DFT results

With DFT (r2SCAN), we obtain for Cu (space group Fm-3m) (+3% biaxial strain in the (110) plane) a density of states within about 0.2 eV of the Fermi level of 0.291 states/eV per atom, a mean Fermi velocity of 11.40 10⁵ m/s, an energy relative to the unstrained cell of 16.62 meV/atom and a mean in-plane stress, positive in tension of 7.640 GPa.
With DFT (PBEsol), we obtain for ScInN$_{2}$ (space group P4/mmm, #123) (-0.5% [100] uniaxial strain) (remark: without LO-TO splitting) a top optical phonon of 505 cm-1.
With DFT (PBEsol), we obtain for Sr$_{2}$AuSbS$_{4}$ (space group Pmmm, #47) (P = 1.5 GPa) a density of states within about 0.2 eV of the Fermi level of 0.108 states/eV per atom.
With optB88-vdW, we obtain for Rb$_{2}$ZrWCl$_{6}$ (space group P$\bar{3}$m1, #164) (at the lattice parameters of Cs$_{2}$ZrWCl$_{6}$) a theoretical smallest direct gap of 0.431 eV.